[DFT (r2SCAN)] Zr2ZnIn3 (Cmmm): ΔHf = -0.40 eV/atom
[r2SCAN+rVV10] gamma-CuI (F-43m): ΔHf = -0.17 eV/atom [experimental value: formation enthalpy -67.8 kJ/mol (298.15 K)]
[DFT (r2SCAN)] ScCu2Si3 (C2/m): ΔHf = -0.35 eV/atom
[DFT (r2SCAN)] CuMn₂S₄ (Fd3̄m): ΔHf = -0.79 eV/atom
[DFT (r2SCAN)] Ca4RuGa (C2/c): ΔHf = -0.14 eV/atom
[r2SCAN+rVV10] ordered Cs₀.₅Rb₀.₅TlI₄ (I4̄): ΔHf = -0.80 eV/atom
[DFT (r2SCAN)] FeIr₂Pt (C2/m): ΔHf = -0.11 eV/atom
[DFT (r2SCAN)] NaAcP₂S₆ (P1̄): ΔHf = -1.15 eV/atom
[r2SCAN+rVV10] AlBr₃ (P2₁/c): ΔHf = -1.22 eV/atom [experimental value: formation enthalpy -516 kJ/mol (298 K)]
[DFT (r2SCAN)] TaNiRuPd (Pmmm): ΔHf = -0.32 eV/atom
[DFT (r2SCAN)] BaRhAl₆ (P4/mmm): ΔHf = -0.44 eV/atom
[r2SCAN+rVV10] Ba7BiTe5 (Cmcm): ΔHf = -1.82 eV/atom
[DFT (r2SCAN)] Ca2InGa7 (P-4m2): ΔHf = -0.39 eV/atom
[r2SCAN+U] SrCr₃(BO₃)₄ (R32): ΔHf = -2.60 eV/atom
[r2SCAN+rVV10] Na₄Dy₃TmSe₈ (R3̄m): ΔHf = -1.99 eV/atom
[DFT (r2SCAN)] Ba₂IF₃ (P3̄m1): ΔHf = -3.67 eV/atom
[r2SCAN+rVV10] Y5BTe2 (Pbam): ΔHf = -0.88 eV/atom
[DFT (r2SCAN)] Hf6MnAu2 (Pmc21): ΔHf = -0.23 eV/atom
[DFT (r2SCAN)] Ca2Pd2Au (Immm): ΔHf = -0.76 eV/atom
[DFT (r2SCAN)] Y₂Ir₃ZnGa₄ (P4̄m2): ΔHf = -0.71 eV/atom
[r2SCAN+U] V₃O₂F₆ (P1̄): ΔHf = -2.93 eV/atom
[r2SCAN+rVV10] C₂₆H₃₀N₈O₆S₂ (P1̄): ΔHf = -0.24 eV/atom
[DFT (r2SCAN)] HfTa₅Mn₄ (P4/mmm): ΔHf = -0.06 eV/atom
[r2SCAN+rVV10] InTe (P6₃/mmc): ΔHf = -0.38 eV/atom [experimental value: InTe (I4/mcm): formation enthalpy -17.2 kcal/mol (298 K)]
[r2SCAN+U] YVF5 (C2/c): ΔHf = -3.79 eV/atom
[DFT (r2SCAN)] LiAm(CN₂)₂ (P2₁/m): ΔHf = -0.68 eV/atom
[r2SCAN+rVV10] Pb₂CuBr₅ (C2/c): ΔHf = -0.76 eV/atom
[r2SCAN+rVV10] C₁₃H₁₀ClFO₃S₂ (P1̄): ΔHf = -0.26 eV/atom
[r2SCAN+rVV10] GeSeBr (C2/m): ΔHf = -0.41 eV/atom
[DFT (r2SCAN)] Zr₆MnFe (Amm2): ΔHf = 0.02 eV/atom
[DFT (r2SCAN)] PdPt₇Ge₂Bi₂ (I4/mmm): ΔHf = -0.25 eV/atom
[DFT (r2SCAN)] MnAu₆Zn₂ (C2/c): ΔHf = -0.18 eV/atom